Computed values

Compound; Symmetry; System; Theory; Remark; Surface energy per unit area [J/m2]
SbVO4; No. 14; (001) surface, 5.2 Å slab; DFT-r2SCAN; not the ground state; 0.71
RhPtNiGa; No. 216; (110) surface, 8.4 Å slab; DFT-r2SCAN; doubtful: it includes the strain energy of another functional's geometry; 1.64
ordered InP0.5As0.5; No. 123; (110) surface, 5.6 Å slab; DFT-HSE06; doubtful: it includes the strain energy of another functional's geometry; 0.34
SrInN; P4/nmm; (100) surface, 9.6 Å film; r2SCAN+D3(BJ)-ATM; -; 1.03
Na2Fe2OSe2; No. 139; (100) surface, 10.0 Å slab; DFT-r2SCAN; -; 0.67
Ba3Au2Ge4; No. 12; (001) surface, 9.0 Å slab; DFT-HSE06; doubtful: it includes the strain energy of another functional's geometry; 0.74
YZrBi; P4/nmm; (100) surface, 10.8 Å film; DFT-PBEsol; -; 1.35
ScFe6Ge4; No. 166; (0001) surface, 19.6 Å slab; DFT-r2SCAN; not the ground state; 1.56
V2MoPd; No. 123; (110) surface, 8.7 Å slab; DFT-PBEsol; -; 2.39
thallium metaphosphate; No. 14; (001) surface, 6.0 Å slab; DFT-PBEsol; -; 0.15
SnTe3; No. 129; (100) surface, 6.6 Å slab; r2SCAN+SOC; doubtful: it includes the strain energy of another functional's geometry; 0.25
BaTeS3; No. 62; (001) surface, 16.5 Å slab; DFT-PBEsol; -; 0.30